DFT results

At the r2SCAN meta-GGA level, In substituting for Ge in Ba2GeP2 in P21/c (1 in 8) shows a ΔE_sub of 0.53 eV.
According to GGA-PBEsol, As replacing Sn (As_{Sn}) in barium tin bismuth oxide Ba₂SnBiO₆ in Fm3̄m, #225 (1 in every 4 substituted) (remark: doubtful) has a ΔE_sub of 0.80 eV.
At the GGA-PBEsol level, Os replacing Fe (Os_{Fe}) in Mn-Fe-Al compound Mn₃FeAl₄ in P4/mmm, #123 (1 in every 4 substituted) shows a ΔE_sub of 0.26 eV.
At the GGA-PBEsol level, Co replacing Fe (Co_{Fe}) (4-fold site) in iron boride Fe₃B₂ in P4/mbm, #127 (1 in every 24 substituted) shows a ΔE_sub of 0.01 eV.